First-principles data

| compound | symmetry | functional | vt (polycrystal) [km/s] | θD from the mean sound velocity [K] |
|---|---|---|---|---|
| ordered CuBr0.5Cl0.5 | No. 115 | DFT-PBEsol | 1.535 | 190.3 |
| Cu2AlGaSe4 | I-4 | PET-OMAD-S (machine-learned potential) | 2.267 | 272.5 |